1. monoclinic GaBaP₂O₈ [C2/m, No. 12]: PBEsol density of states within about 0.4 eV of the Fermi level 0.687 states/eV per atom
2. NiCu$_6$Al$_7$ [P2/m]: r2SCAN+rVV10 (remark: doubtful) density of states within about 0.4 eV of the Fermi level 0.210 states/eV per atom
3. TiWS$_3$Se [P3m1]: GFN1-xTB (tight binding) (remark: doubtful: it relaxed to a cell whose proportions differ from the given one's by over 8%) density of states within about 0.4 eV of the Fermi level 0.585 states/eV per atom
4. Fe9O10 [P-1]: vdW-DF-C09 (remark: not the ground state) density of states within about 0.4 eV of the Fermi level 0.692 states/eV per atom, spin polarisation near the Fermi level -52.50 %, largest spin moment on one atom 3.763 μB
5. C$_8$H$_6$N$_2$O$_2$Te$_4$ [P-1], +1.5% (010) biaxial strain: r2SCAN+D3(BJ) density of states within about 0.4 eV of the Fermi level 0.088 states/eV per atom, energy relative to the unstrained cell 0.536 meV/atom, mean in-plane stress, positive in tension 0.338 GPa
6. NiPdZn10 [Imm2], +1.5% uniaxial strain along [010]: HSE06 density of states within about 0.4 eV of the Fermi level 0.241 states/eV per atom, energy relative to the unstrained cell 1.228 meV/atom, uniaxial stress, positive in tension 1.879 GPa
7. 9R-BaRuO$_3$, -2% (0001) biaxial strain: PBEsol density of states within about 0.4 eV of the Fermi level 0.573 states/eV per atom, energy relative to the unstrained cell 8.646 meV/atom, mean in-plane stress, positive in tension -5.021 GPa
8. Pd$_{12}$Sn$_3$Sb [Fmm2]: SOGGA density of states within about 0.4 eV of the Fermi level 0.445 states/eV per atom
9. Hf4Ta4Ti7Mn [P-43m], on the lattice of Hf4Ta4MnRu7: AM05 density of states within about 0.4 eV of the Fermi level 1.500 states/eV per atom
10. Pt3NiSe8 [R-3m]: OFR2 density of states within about 0.4 eV of the Fermi level 0.225 states/eV per atom
11. ScCo2Sn [P4/mmm], P4/mmm order with 33% unlike pairs: PBEsol density of states within about 0.4 eV of the Fermi level 0.650 states/eV per atom, spin polarisation near the Fermi level 2.16 %, magnetocrystalline anisotropy (positive for an easy axis) -0.011 meV/atom, magnetocrystalline anisotropy per volume (positive for an easy axis) -0.115 MJ/m³, orbital moment of the most magnetic element 0.028 μB, energy relative to the Fm-3m order 194.6 meV/atom
12. TaNb$_2$Mo$_8$ [C2/m]: optB86b-vdW density of states within about 0.4 eV of the Fermi level 0.539 states/eV per atom
13. NbGeC2 [P3m1]: r2SCAN density of states within about 0.4 eV of the Fermi level 0.305 states/eV per atom
14. Zr$_5$CrN$_6$ [C2/m]: PBEsol (remark: not the ground state) density of states within about 0.4 eV of the Fermi level 0.383 states/eV per atom, spin polarisation near the Fermi level 10.67 %, shear modulus (Hill average) 150.1 GPa, Young's modulus (Hill average) 378.3 GPa, largest spin moment on one atom 2.182 μB, Poisson's ratio (Hill average) 0.260
15. TaNbW2Co8 [P3m1]: HSE06 density of states within about 0.4 eV of the Fermi level 0.693 states/eV per atom
16. cubic ScB$_{12}$: AM05 density of states within about 0.4 eV of the Fermi level 0.081 states/eV per atom
17. Ba$_3$Mn$_2$FeO$_9$ [P3m1], -1.5% (0001) biaxial strain: r2SCAN density of states within about 0.4 eV of the Fermi level 0.435 states/eV per atom, spin polarisation near the Fermi level 30.55 %, largest spin moment on one atom 3.503 μB, energy relative to the unstrained cell 6.472 meV/atom, mean in-plane stress, positive in tension -5.440 GPa
18. Ag$_3$AsO$_4$ [P-43n], at a pressure of 8 GPa: r2SCAN+D4 density of states within about 0.4 eV of the Fermi level 0.248 states/eV per atom
19. ordered Pt$_2$Si$_{0.5}$Ge$_{0.5}$ [Pmn2$_1$]: r2SCAN density of states within about 0.4 eV of the Fermi level 0.184 states/eV per atom
20. Ag$_2$Sb$_2$MnS$_6$ [C2/m]: r2SCAN+rVV10 density of states within about 0.4 eV of the Fermi level 0.352 states/eV per atom, spin polarisation near the Fermi level 30.17 %, largest spin moment on one atom 4.327 μB
21. Ti$_6$Fe$_5$Al [Immm]: r2SCAN density of states within about 0.4 eV of the Fermi level 0.709 states/eV per atom
22. BaMgAg$_2$Al [C2]: N12 density of states within about 0.4 eV of the Fermi level 0.581 states/eV per atom
23. Au$_3$GaSbBi [P2$_1$/m]: rMS-RPBEl density of states within about 0.4 eV of the Fermi level 0.362 states/eV per atom
24. Zr$_3$In$_2$S$_6$ [C2/m], -1.5% (010) biaxial strain: PBEsol density of states within about 0.4 eV of the Fermi level 0.346 states/eV per atom, energy relative to the unstrained cell 3.373 meV/atom, mean in-plane stress, positive in tension -1.565 GPa